[r2SCAN+rVV10] HfF4(100) with an extra HfF4 formula unit, reaction Hf* + 4 F* + 3 Al(CH3)3(g) → HfF(CH3)3(g) + 3 AlF(CH3)2(g) at the added Hf atom (originally bonded to 6 F), periodic surface cell, 1.52 nm² in area (remark: this method missed its lab check on which materials etch): overall reaction energy per atom removed = 2.84 eV
[RPBE//r2SCAN+rVV10] ScF3(100) surface at its five-coordinated site, reaction Sc* + 3 F* + Zn(C2H5)2(g) → Sc vacancy + ScF2(C2H5)(g) + ZnF(C2H5)(g) at a top Sc atom (originally bonded to 5 F), periodic surface cell, 1.62 nm² in area (remark: r2SCAN+rVV10 missed its lab check on which materials etch; the vacancy's form may be peculiar to r2SCAN+rVV10): overall reaction energy per atom removed = 5.93 eV
[r2SCAN+rVV10] bulk MgCl2 (space group R-3m), etch reaction MgCl2(s) + 2 CF3COOH(g) → Mg(CF3COO)2(g) + 2 HCl(g): overall reaction energy per atom removed = 2.18 eV
[RPBE//r2SCAN+rVV10] Ir(111) with an adatom, reaction Ir* + 2 Hhfac(g) → Ir(hfac)2(g) + H2(g) at the added Ir atom (originally bonded to 3 Ir), periodic surface cell, 1.59 nm² in area (remark: not checked against measurements; its electronic state is in doubt): overall reaction energy per atom removed = 0.64 eV
[rev-vdW-DF2//r2SCAN+rVV10] bulk SnF4 (space group I4/mmm), etch reaction SnF4(s) + 3 HCl(g) → SnFCl3(g) + 3 HF(g) (remark: only r2SCAN+rVV10 has a lab check's verdict): overall reaction energy per atom removed = 0.32 eV
[ωB97M-V//r2SCAN+rVV10] fluorinated m-HfO2(-111), F areal density 18.3 × 10¹⁴ cm⁻², reaction Hf* + 4 F* + Sn(acac)2(g) → Hf vacancy + HfF3(acac)(g) + SnF(acac)(g) at a top Hf atom (originally bonded to already come out onto the surface, 6.3 Å from its site, and has 6 F), with surface reconstruction, 1.31 nm² surface cell (remark: r2SCAN+rVV10 missed its lab check on which materials etch; the surface has many rebuilt forms, and lower ones may exist; the surface is metastable, as it has a lower form): overall reaction energy per atom removed = 2.42 eV
[RPBE//r2SCAN+rVV10] fluorinated α-Al2O3(0001) with 15.3 F/nm², reaction Al* + 3 F* + 2 NH3(g) → Al vacancy + AlF3(NH3)2(g) at a top Al atom (originally bonded to 3 O and 3 F), periodic surface cell, 1.37 nm² in area (remark: not checked against measurements): overall reaction energy per atom removed = 0.34 eV
[ωB97M-V//r2SCAN+rVV10] bulk LaF3 (space group P-3c1), etch reaction LaF3(s) + H2O(g) → LaF2(OH)(g) + HF(g) (remark: only r2SCAN+rVV10 has a lab check's verdict): overall reaction energy per atom removed = 5.41 eV